DFT results

HSE06 on r2SCAN geometries run on underdense amorphous InGaZnO4 of density 4.75 g/cm³, O atom (bonded to 1 In and 2 Ga at 1.83 to 2.23 Å), quenched, defect-free, sample ID 6 (remark: such values missed their lab check; a learned potential made the glass) finished: nuclear quadrupole coupling constant C_Q of ¹⁷O = 5.77 MHz